formula & space group & theory & remark & ω_max(Γ) [cm^-1] \\
\hline
NaAuCl2 & P4/mmm & SevenNet-0 (machine-learned potential) & without LO-TO splitting & 269 \\
ZnLaScO4 & I4mm & CHGNet 0.3.0 (machine-learned potential) & without LO-TO splitting & 732 \\
SrAl2ZrO6 (strontium aluminum zirconium oxide) & R32 & rigid-ion Morse (force field) & without LO-TO splitting & 903 \\
scandium thiophosphate (ScPS4) & I-4 & DFT-PBE & without LO-TO splitting & 517 \\